First-principles data

Crystal & System & Method & Remark & d_min(Mo-Ta) across the interface [angstrom] \\
\hline
coincidence interface of Mo(110) with bcc Ta(110) & matched at 9:8 surface cells, rotated by 19.5°, Ta strained by 1.1% and 1.1% & DFT (r2SCAN) & an idealized interface; a lower structure may exist; an atom of the conductor has entered the other material & 2.66 \\